DFT results

crystal & space group & functional & result \\
\hline
Y2VCoSi2C & Cm & DFT (r2SCAN) & states at the Fermi level per eV per atom of its element (Y 4d) 0.39; states at the Fermi level per eV per atom of its element (V 3d) 1.00; states at the Fermi level per eV per atom of its element (Co 3d) 0.84; states at the Fermi level per eV per atom of its element (Si 3p) 0.19; states at the Fermi level per eV per atom of its element (C 2p) 0.069 \\
Ba2MgAl3Ge4 & P-4m2 & DFT (r2SCAN) & states at the Fermi level per eV per atom of its element (Ba 5d) 0.22; states at the Fermi level per eV per atom of its element (Al 3p) 0.23; states at the Fermi level per eV per atom of its element (Ge 4s) 0.050; states at the Fermi level per eV per atom of its element (Ge 4p) 0.20 \\
Nb3Te2Se4 & P3m1 & r2SCAN+rVV10 & states at the Fermi level per eV per atom of its element (Nb 4d) 0.92; states at the Fermi level per eV per atom of its element (Te 5s) 0.005; states at the Fermi level per eV per atom of its element (Te 5p) 0.30; states at the Fermi level per eV per atom of its element (Se 4p) 0.11 \\
Cu2PdGe & Fmmm & DFT (r2SCAN) & states at the Fermi level per eV per atom of its element (Cu 3d) 0.13; states at the Fermi level per eV per atom of its element (Pd 4d) 0.26; states at the Fermi level per eV per atom of its element (Ge 4s) 0.081; states at the Fermi level per eV per atom of its element (Ge 4p) 0.49 \\
Y3AsSe2 & P-3m1 & DFT (r2SCAN) & states at the Fermi level per eV per atom of its element (Y 4d) 0.68; states at the Fermi level per eV per atom of its element (As 4s) 0.004; states at the Fermi level per eV per atom of its element (As 4p) 0.084; states at the Fermi level per eV per atom of its element (Se 4p) 0.075 \\
Sc5PdCu4 & P4/mmm & DFT (r2SCAN) & states at the Fermi level per eV per atom of its element (Sc 3d) 0.75; states at the Fermi level per eV per atom of its element (Pd 4d) 0.16; states at the Fermi level per eV per atom of its element (Cu 3d) 0.11 \\
Mg4IrPd3 & P4/mmm & DFT (r2SCAN) & states at the Fermi level per eV per atom of its element (Ir 5d) 0.26; states at the Fermi level per eV per atom of its element (Pd 4d) 0.14 \\
Y4Sb3Se & Cmmm & r2SCAN+rVV10 & states at the Fermi level per eV per atom of its element (Y 4d) 0.38; states at the Fermi level per eV per atom of its element (Sb 5s) 0.002; states at the Fermi level per eV per atom of its element (Sb 5p) 0.071; states at the Fermi level per eV per atom of its element (Se 4p) 0.045 \\
Ni9Ge2Sb & P4/mmm & DFT (r2SCAN) & states at the Fermi level per eV per atom of its element (Ni 3d) 0.35; states at the Fermi level per eV per atom of its element (Ge 4s) 0.004; states at the Fermi level per eV per atom of its element (Ge 4p) 0.16; states at the Fermi level per eV per atom of its element (Sb 5s) 0.007; states at the Fermi level per eV per atom of its element (Sb 5p) 0.26 \\
Ba2Ir4Sn3Sb & P-4m2 & DFT (r2SCAN) & states at the Fermi level per eV per atom of its element (Ba 5d) 0.50; states at the Fermi level per eV per atom of its element (Ir 5d) 0.52; states at the Fermi level per eV per atom of its element (Sn 5s) 0.052; states at the Fermi level per eV per atom of its element (Sn 5p) 0.36; states at the Fermi level per eV per atom of its element (Sb 5s) 0.025; states at the Fermi level per eV per atom of its element (Sb 5p) 0.56 \\
Rh5Te8 & P-3m1 & DFT (r2SCAN) & states at the Fermi level per eV per atom of its element (Rh 4d) 0.84; states at the Fermi level per eV per atom of its element (Te 5s) 0.037; states at the Fermi level per eV per atom of its element (Te 5p) 0.55 \\
KFeUSe3 & Cmcm & r2SCAN+rVV10 & states at the Fermi level per eV per atom of its element (Fe 3d) 0.78; states at the Fermi level per eV per atom of its element (U 6d) 0.20; states at the Fermi level per eV per atom of its element (U 5f) 0.75; states at the Fermi level per eV per atom of its element (Se 4p) 0.054 \\
Y3Mg3PdCuGa & P-6 & DFT (r2SCAN) & states at the Fermi level per eV per atom of its element (Y 4d) 1.42; states at the Fermi level per eV per atom of its element (Pd 4d) 0.12; states at the Fermi level per eV per atom of its element (Cu 3d) 0.092; states at the Fermi level per eV per atom of its element (Ga 4s) 0.026; states at the Fermi level per eV per atom of its element (Ga 4p) 0.70 \\
Sc2MgCu3 & P-3m1 & DFT (r2SCAN) & states at the Fermi level per eV per atom of its element (Sc 3d) 1.00; states at the Fermi level per eV per atom of its element (Cu 3d) 0.099 \\
Sr6Mn3FeO14 & Amm2 & r2SCAN+U & states at the Fermi level per eV per atom of its element (Sr 4d) 0.003; states at the Fermi level per eV per atom of its element (Mn 3d) 0.030; states at the Fermi level per eV per atom of its element (Fe 3d) 0.20; states at the Fermi level per eV per atom of its element (O 2p) 0.061 \\
NbNiAuZn & P4mm & DFT (r2SCAN) & states at the Fermi level per eV per atom of its element (Nb 4d) 1.15; states at the Fermi level per eV per atom of its element (Ni 3d) 0.80; states at the Fermi level per eV per atom of its element (Au 5d) 0.13; states at the Fermi level per eV per atom of its element (Zn 3d) 0.008 \\
Ba13Bi11O36 & P-1 & DFT (r2SCAN) & states at the Fermi level per eV per atom of its element (Ba 5d) 0.007; states at the Fermi level per eV per atom of its element (Bi 6s) 0.16; states at the Fermi level per eV per atom of its element (Bi 6p) 0.017; states at the Fermi level per eV per atom of its element (O 2p) 0.15 \\
Ba3Fe2GaO9 & P-3m1 & r2SCAN+U & states at the Fermi level per eV per atom of its element (Ba 5d) 0.014; states at the Fermi level per eV per atom of its element (Fe 3d) 0.14; states at the Fermi level per eV per atom of its element (Ga 4s) 0.009; states at the Fermi level per eV per atom of its element (Ga 4p) 0.021; states at the Fermi level per eV per atom of its element (O 2p) 0.48 \\
Fe2Ni8Pd & C2/m & DFT (r2SCAN) & states at the Fermi level per eV per atom of its element (Fe 3d) 0.44; states at the Fermi level per eV per atom of its element (Ni 3d) 0.83; states at the Fermi level per eV per atom of its element (Pd 4d) 0.49 \\
GeTe3 & Pmm2 & r2SCAN+rVV10 & states at the Fermi level per eV per atom of its element (Ge 4s) 0.029; states at the Fermi level per eV per atom of its element (Ge 4p) 0.15; states at the Fermi level per eV per atom of its element (Te 5s) 0.026; states at the Fermi level per eV per atom of its element (Te 5p) 0.37 \\
PdAu6Zn2 & C2/m & DFT (r2SCAN) & states at the Fermi level per eV per atom of its element (Pd 4d) 0.33; states at the Fermi level per eV per atom of its element (Au 5d) 0.086; states at the Fermi level per eV per atom of its element (Zn 3d) 0.005 \\
TaRhSi & P2_1/m & DFT (r2SCAN) & states at the Fermi level per eV per atom of its element (Ta 5d) 0.56; states at the Fermi level per eV per atom of its element (Rh 4d) 0.26; states at the Fermi level per eV per atom of its element (Si 3p) 0.069 \\
CoIn6Sn2 & P-62m & DFT (r2SCAN) & states at the Fermi level per eV per atom of its element (Co 3d) 0.80; states at the Fermi level per eV per atom of its element (In 5s) 0.11; states at the Fermi level per eV per atom of its element (In 5p) 0.20; states at the Fermi level per eV per atom of its element (Sn 5s) 0.071; states at the Fermi level per eV per atom of its element (Sn 5p) 0.30 \\
CrNiRuRh & Pmmm & DFT (r2SCAN) & states at the Fermi level per eV per atom of its element (Cr 3d) 0.77; states at the Fermi level per eV per atom of its element (Ni 3d) 0.63; states at the Fermi level per eV per atom of its element (Ru 4d) 1.08; states at the Fermi level per eV per atom of its element (Rh 4d) 0.57 \\